First-principles data

monoclinic hafnium dioxide (space group P21/c), Rh-on-Hf substitution, total magnetization (μB): 2 for q = +1, 1 for q = 0 by r²SCAN (remark: the spin is unsure; such values missed their lab check) => Franck–Condon relaxation energy in charge state +1 after a vertical transition from charge state 0 0.60 eV, Huang-Rhys parameter for charge state +1, from the relaxed geometry of charge state 0 14, ħΩ (charge +1, +1/0 configuration coordinate) 30 meV, Franck–Condon relaxation energy in charge state 0 after a vertical transition from charge state +1 0.66 eV, Huang-Rhys parameter for charge state 0, from the relaxed geometry of charge state +1 15, ħΩ (charge 0, +1/0 configuration coordinate) 31 meV